Simulation summary

compound & symmetry & functional & remark & result \\
\hline
Hg3InO2 & Pmma, orthorhombic & PBE & - & density ρ 8.899 g/cm3; mean nearest-neighbour (NN) spacing 2.253 Å; lattice parameter a 7.151 Å; b lattice parameter 6.350 Å; c-axis lattice parameter 6.152 Å; mean bond length between the Hg site and its 2 nearest neighbours 2.625 Å \\
Ca2H3PO6 & P-62m & r2SCAN+D3(BJ)-ATM & - & computed E_gap 2.03 eV \\
PbSi3Ge4 & Pm, monoclinic & PET-MAD-S 1.6 (machine-learned potential) & without LO-TO splitting & highest-frequency Γ mode without LO–TO splitting 441 cm^-1 \\
Sn3SiGe2O12 & P2, monoclinic & PBE & - & formation enthalpy -1.62 eV/atom \\